r2SCAN gives Ca₅CAs₂ (R3̄m) a total magnetic moment per atom of 0.00 μB/atom.